Computed values

1. BaLiP (P6_3/mmc, #194), neutral V_{Li}, 24-atom cell, from the pure elements: optPBE-vdW E_f 1.59 eV
2. Ca2Ni2Zn (Immm, #71), (100) slab, 4.1 Å film: r2SCAN average nearest-neighbor distance 2.531 Å, slab thickness d between the centres of the outermost atoms 2.747 Å, minimum distance between any two atoms 2.302 Å